DFT results

- gas-phase ion-pair formation e⁻ + WPhCl5 → WCl5⁻ + Ph⁺ + e⁻: B2GP-PLYP-D3(BJ)//ωB97X-D3(BJ) (remark: not checked against measurements) 0 K thermochemical threshold energy 6.72 eV